Calculated properties

- Ruddlesden-Popper Ca3Zr2O7, (001) film at 0% biaxial strain, space group Cmc21: GGA-PBEsol (remark: not checked against measurements) lowest Γ-point optical phonon frequency (24-atom cell, no LO-TO splitting) 87 cm-1, Gamma-point frequency of the top optical branch (24-atom cell, nonanalytic term omitted) 745 cm-1
- perovskite polymorph of PbTiO3, (001) film at -2% biaxial strain, space group P4mm: GGA-PBEsol (remark: not checked against measurements) lowest Γ-point optical phonon frequency (20-atom cell, no LO-TO splitting) 49 cm-1, Gamma-point frequency of the top optical branch (20-atom cell, nonanalytic term omitted) 818 cm-1
- Zr-doped anatase TiO2 (1 Zr replacing Ti per 16 f.u.), stress-free, space group P-4m2: GGA-PBEsol (remark: not checked against measurements) lowest Γ-point optical phonon frequency (48-atom cell, no LO-TO splitting) 62 cm-1, Gamma-point frequency of the top optical branch (48-atom cell, nonanalytic term omitted) 837 cm-1
- (La, Al) co-substituted perovskite SrTiO3 (1 La on Sr sites and 1 Al on Ti sites per 4 formula units), lowest arrangement found, (111) film at +2% biaxial strain, space group P1: GGA-PBEsol (remark: not checked against measurements; for one orientation of the dopants) lowest Γ-point optical phonon frequency (20-atom cell, no LO-TO splitting) 63 cm-1, Gamma-point frequency of the top optical branch (20-atom cell, nonanalytic term omitted) 782 cm-1
- perovskite polymorph of CaHfO3, (110) film at -2% biaxial strain, space group Pnma: GGA-PBEsol (remark: not checked against measurements) lowest Γ-point optical phonon frequency (20-atom cell, no LO-TO splitting) 82 cm-1, Gamma-point frequency of the top optical branch (20-atom cell, nonanalytic term omitted) 803 cm-1
- (La, Ga) co-substituted perovskite SrTiO3 (1 La on Sr sites and 1 Ga on Ti sites per 8 formula units), one quasi-random cell, stress-free, space group P1: GGA-PBEsol (remark: not checked against measurements) lowest Γ-point optical phonon frequency (40-atom cell, no LO-TO splitting) 32 cm-1, Gamma-point frequency of the top optical branch (40-atom cell, nonanalytic term omitted) 810 cm-1
- perovskite SrHfO3 with 2 Al substituting for Hf and 1 O vacancy per 8 formula units, lowest arrangement found, stress-free, space group Amm2: GGA-PBEsol (remark: not checked against measurements) lowest Γ-point optical phonon frequency (39-atom cell, no LO-TO splitting) 49 cm-1, Gamma-point frequency of the top optical branch (39-atom cell, nonanalytic term omitted) 836 cm-1
- SrTiO3 (perovskite, 4 f.u. cell, 1 Cd in place of Sr), stress-free, space group P1: GGA-PBEsol (remark: not checked against measurements) lowest Γ-point optical phonon frequency (20-atom cell, no LO-TO splitting) 27 cm-1, Gamma-point frequency of the top optical branch (20-atom cell, nonanalytic term omitted) 798 cm-1
- r-TiO2 (rutile phase), (001) film at -3% biaxial strain, space group P42/mnm: GGA-PBEsol (remark: not checked against measurements) lowest Γ-point optical phonon frequency (24-atom cell, no LO-TO splitting) 48 cm-1, Gamma-point frequency of the top optical branch (24-atom cell, nonanalytic term omitted) 850 cm-1
- rutile TiO2 with 1 Mg for Ti and 1 interstitial Mg in 16 formula units, lowest arrangement found, stress-free, space group Cm: GGA-PBEsol (remark: not checked against measurements; the rutile cell can't hold a distortion that may lower it) lowest Γ-point optical phonon frequency (49-atom cell, no LO-TO splitting) 84 cm-1, Gamma-point frequency of the top optical branch (49-atom cell, nonanalytic term omitted) 851 cm-1
- rutile TiO2 with 1 Si for Ti in 8 formula units, (110) film at +2% biaxial strain, space group P1: GGA-PBEsol (remark: not checked against measurements; for one orientation of the dopants) lowest Γ-point optical phonon frequency (24-atom cell, no LO-TO splitting) 34 cm-1, Gamma-point frequency of the top optical branch (24-atom cell, nonanalytic term omitted) 796 cm-1
- Ga/W co-substituted anatase TiO2 with 2 Ga and 1 W on the Ti sublattice per 8 f.u., lowest arrangement found, stress-free, space group Cm: GGA-PBEsol (remark: not checked against measurements) lowest Γ-point optical phonon frequency (24-atom cell, no LO-TO splitting) 59 cm-1, Gamma-point frequency of the top optical branch (24-atom cell, nonanalytic term omitted) 875 cm-1